Compound, Symmetry, Theory, E(VB) − E(VB−1) [eV]
C14H16CdCl4N2, P21/c, r2SCAN+rVV10, 0.00
C3H9Br3P2, P21/c, r2SCAN+rVV10, 0.06
K4MgF6, R-3c, DFT-r2SCAN, 0.00
Cs5TaS4Br2, Amm2, r2SCAN+rVV10, 0.00